When the reaction OH* + PhSH → SPh* + H2O (PhSH = benzenethiol) on amorphous SiO$_{2}$ surface with an OH density of 4.1 nm⁻² (1.45 nm² cell, gas at 10 Pa) is calculated with transition-state theory on r2SCAN+rVV10 (remark: not checked against measurements; one patch of a glass that a learned potential made; the slab has a lower form), the Arrhenius activation energy of desorption of the gaseous product (250 °C) is 0.21 eV, the log10 of the prefactor of desorption of the gaseous product in s⁻¹ (250 °C) is 14.5 and the log10 of the rate constant of desorption of the gaseous product in s⁻¹ (250 °C) is 12.4.
When O adatom on clean InP(110) (coverage 0.68 per nm²) is calculated with HSE06-D3//r2SCAN+rVV10 (remark: the same calculation in r2SCAN+rVV10 missed its lab check), the adsorption energy (negative if bound) is -4.32 eV and the adsorption energy (against half a free O2 molecule) is -1.61 eV.